Calculated properties

crystal, symmetry, functional, mixing energy relative to LiNbO3 and LiTaO3 in the R3c structure [meV per atom]
ordered LiTa0.5Nb0.5O3, "R3, no. 146", PBE, 2.256